DFT results

hydroxylated (-111) surface of monoclinic ZrO2 with 4.5 bridging OH groups per nm², Zr atom (in C2H7NOZr; bonded to O and N, and to 3 O of the surface) of the adsorbed product of the step (O)2Zr(NMe2)2* + H2O → (O)2Zr(NMe2)(OH)* + HNMe2 (earlier: Zr(NMe2)4 binds at O-H and loses NMe2 as HNMe2, then the grafted group loses NMe2 as HNMe2 to another O-H), at a coverage of 0.75/nm² / r2SCAN+rVV10 (remark: the product may have lower forms) / bonded Zr–O distance 1.96 Å / bonded Zr–N distance 2.34 Å / shortest Zr–O bond length to the surface 1.90 Å / max. Zr-O bond length (adsorbate-substrate) 2.30 Å / Δz above the uppermost heavy atom of the adsorbate-free surface 0.9 Å
gas-phase dissociative ionization e⁻ + ScMe2(OH) → ScMe2 + OH⁺ + 2 e⁻ / r2SCAN-D4//ωB97X-D3(BJ) (remark: not checked against measurements) / thermodynamic threshold energy at 0 K 18.36 eV
free-standing (100) slab of monoclinic (P21/c) HfO2 with 6 cation layers, 1 H2O adsorbed on each surface per 27 Å² cell / r2SCAN+rVV10 (remark: the same calculation in HSE06 missed its lab check; sensitive to the arrangement of H; the k-mesh can miss a band edge) / ionization energy from the bulk VBM averaged over both surfaces 6.93 eV
surface dissociation step CH3CH(CH3)NC(CH3)NC(CH3)CH3* + * → CH3CH(CH3)NC(CH3)NC(CH2)CH3* + H* on Co/Si-terminated CoSi(100) / rev-vdW-DF2 / d(C–H) at the transition state for the bond being cleaved 1.54 Å / ν_imag of the transition state (magnitude, slab frozen) 841 cm⁻¹ / net Bader charge of the adsorbate at the transition state -0.86 e / ZPE correction to Ea,fwd -0.11 eV
(101) surface of α-cristobalite SiO2 with a single-silanol density of 4.9 nm⁻², surface O atom (bonded to Si, and to Si of the adsorbate; 0.1 Å above the adsorbate-free surface's top heavy atom) beside the adsorbed product of the step O-H* + Si2Cl6 → O-Si(SiCl3)Cl2* + HCl (SiCl3 = trichlorosilyl), at a coverage of 0.61/nm² / r2SCAN ΔSCF on r2SCAN+rVV10 geometries (remark: its lab check passed, but had no case like this; the product may have lower forms) / O 1s core ionization energy (relative to the vacuum level of the surface with no adsorbate, calibrated using one experimental peak) 538.22 eV / ΔEB(O 1s) relative to the substrate line 0.25 eV / O 1s BE shift from the substrate line (initial-state part only) 0.47 eV / final-state contribution to the O 1s core-level shift relative to the substrate peak -0.22 eV
WSi2 in #139, free-standing 1.82 nm thick (110) film, 8-atomic-layer film with current flowing along [1-10] at 300 K / r²SCAN (remark: not checked against measurements) / G_ball/W 7.68 G₀/nm / area-normalized ballistic conductance 0.327 ×10¹⁵ S/m² / area-normalized ballistic conductance relative to bulk 2.50 / conductivity relative to bulk at the same constant relaxation time 1.16
amorphous In-Ga-Zn-O (In:Ga:Zn = 3:1:1), In atom (with a share of the trapped electrons; neighbours O at 2.15, 2.15 and 2.38 Å; nearest metal In at 3.22 Å; 2.46 Å from the defect) at an O vacancy holding one H (charge -1; as H on metal; the missing O was bonded to 2 In and 1 Ga; nearest metals Ga at 1.9 Å, In at 2.2 Å, In at 2.5 Å, In at 3.5 Å and In at 3.7 Å) / HSE06 ΔSCF on r2SCAN geometries (remark: not checked against measurements; a learned potential made the glass; it may ionize in a larger cell; metals trap two of the electrons, and in HSE06 such forms are almost never as stable as charge +1; without the cell's charged background, about 0.2 eV higher per unit of positive charge) / indium 3d core-level binding energy minus its mean value in the film without defects -1.07 eV
dissociation of adsorbed SiHSiH into 2 adsorbed SiH on Ru(10-15) / harmonic transition-state theory on RPBE//rev-vdW-DF2 / log10 of the reverse rate constant in s⁻¹ at 300 °C, per site at unit coverages 4.0
an isolated pair of neutral Co and Te atoms, lowest electronic state found, head-on collision, by centre-of-mass energy / scalar-relativistic LDA (remark: not checked against measurements) / internuclear separation at closest approach for E = 1 eV 1.718 Å / internuclear separation at closest approach for E = 3 eV 1.662 Å / internuclear separation at closest approach for E = 10 eV 1.529 Å / internuclear separation at closest approach for E = 30 eV 1.338 Å / internuclear separation at closest approach for E = 100 eV 1.089 Å / internuclear separation at closest approach for E = 300 eV 0.859 Å
bare Mo(110) slab, surface Mo atom (bonded to 10 Mo, and to Cl of the adsorbate; 0.1 Å above the adsorbate-free surface's top heavy atom) beside intact adsorbed SiMe3Cl, at a coverage of 0.89/nm² / PBEsol ΔSCF on r2SCAN+rVV10 geometries (remark: its lab check passed, but had no case like this; at best metastable, as a reacted form is lower) / Mo 3d5/2 XPS peak position on a Fermi-referenced binding-energy scale calibrated with one measured line 227.77 eV / ΔEB(Mo 3d5/2) relative to the substrate line -0.13 eV
polar orthorhombic (Pca21) Hf0.5Zr0.5O2 with Si on 6.25% of the cation sites, +1% biaxial strain relative to the polar phase's (001) plane, lowest-energy orientation for this phase, one Hf15Zr15Si2O64 SQS cell / r2SCAN+rVV10 (remark: not checked against measurements) / ΔE relative to the m-phase film 38.2 meV per formula unit
bare W(110), reaction Mo(cht)(CO)3 → Mo(cht)(CO)3* (between the inhibitors; Mo(cht)(CO)3 = tricarbonyl(cycloheptatriene)molybdenum) at a full inhibitor layer of bis(dimethylamino)dimethylsilane (bound by SiMe2(NMe2)2 → SiC4H12N* + C2H6N*; 1.3 per nm²), 1.48 nm² cell, gas at 10 Pa / transition-state theory on rev-vdW-DF2//r2SCAN+rVV10 (remark: not checked against measurements; from a constrained structure, not a true saddle; the inhibitors move aside, over an unknown barrier; the top may be a constrained point on the way into the layer; with estimated vibrations) / log k (base 10, k in s⁻¹) for the surface reaction from the adsorbed state at 250 °C -6.5